DFT results

Within LAK, TaSbS5 in I4mm is found to have a density of states within about 0.2 eV of the Fermi level of 0.440 states/eV per atom.
NdNi9Sn4 in I4/mcm, #140 was studied in DFT (PBE), where its formation energy equals -0.27 eV/atom.